Calculated properties

## Ru7Rh2Pt (P-6m2)
PBEsol results
bulk elastic modulus: 326 GPa

## CoNi3 (Imm2)
PBEsol results
bulk elastic modulus: 233 GPa

## RhAsP (P21/c)
PET-OMAD-S (machine-learned potential) results
bulk elastic modulus: 149 GPa

## Lu4Sc2IrO12 (P1)
PBEsol results
bulk elastic modulus: 160 GPa

## IrRhZnIn (P-43m)
PBEsol results
bulk elastic modulus: 203 GPa

## PbCGe2Si6 (Cm)
PET-MAD-S 1.6 (machine-learned potential) results
bulk elastic modulus: 81 GPa

## Zn5HgSe6 (P1)
PET-OMat-S+D3(BJ) (machine-learned potential) results
bulk elastic modulus: 65 GPa

## AgCu4Al2 (I4/mmm)
PBEsol results
bulk elastic modulus: 141 GPa